Simulation summary

| Compound | Symmetry | System | Functional | Remark | Result |
|---|---|---|---|---|---|
| UTcC2 | Pnma | (001) surface, 16.4 Å film | DFT (PBEsol) | - | calculated band gap 0.0 eV |
| rhombohedral Ba2Pt6GeAs | R-3m, rhombohedral | - | DFT (PBEsol) | - | volume 21 Å³ per atom |
| hexagonal FePt5(10-10) surface | P-62m, hexagonal | 8.2 Å thin film | HSE03 | - | density of states within about 0.2 eV of the Fermi level 0.557 states/eV per atom; spin polarisation near the Fermi level -55.31 %; largest spin moment on one atom 3.784 μB |
| monoclinic Pd2Au8Al | C2/m, monoclinic | - | DFT (PBEsol) | - | formation energy -0.2 eV per atom |
| tetragonal ordered In0.5Ga0.5Bi | I-42d, tetragonal | - | DFT (PBEsol) | - | bulk modulus 39 GPa |
| monoclinic Pb6SnSSe6 | Cm, monoclinic | neutral Pb monovacancy (V_Pb) (site 4 of 6), pure-element reservoirs, 42-atom supercell | HSE06 hybrid DFT | doubtful: it includes the strain energy of another functional's geometry | formation energy 2.0 eV |
| orthorhombic NaLiCuAs | Ama2, orthorhombic | - | HSEsol | - | hole mass (harmonic mean over directions) 0.429 m_e |
| tetragonal Ta5Mn4Fe(110) surface | P4/mmm, tetragonal | 6.4 Å thin film | HISS | doubtful: the cells may be in different spin or electronic states, so their differences needn't come from the stated change | work function 4.5 eV |
| InAlPSb | Cc | (010) surface, 12.7 Å film | HISS+SOC | - | ionization energy 5.6 eV |
| tetragonal Mg2La3Ag | P4/mmm, tetragonal | Cu-on-Ag substitution (Cu_Ag), 1 out of 4 | WC | - | density of states within about 0.4 eV of the Fermi level 1.051 states/eV per atom |
| cubic InNiSb(110) surface | F-43m, cubic | 4.4 Å thin film | HSE06 hybrid DFT | doubtful | work function 4.3 eV |
| tetragonal Y4Au5In | P4/mmm, tetragonal | neutral Y antisite on the Au site (Y_Au) (next to 6 Au and 8 Y), pure-element reservoirs, 40-atom supercell | HSE06 hybrid DFT | doubtful: it includes the strain energy of another functional's geometry | formation energy 2.9 eV |